* SrMg₂SnSi (I4mm), Sb-for-Sn substitution, on 1 of 5 sublattice sites: OFR2 (remark: doubtful: it includes the strain energy of another functional's geometry) substitutional energy -0.28 eV
* LaIrPdAs₂ (P4/nmm), Zr-for-La substitution, on 1 of 8 sublattice sites: BEEF-vdW substitutional energy 2.45 eV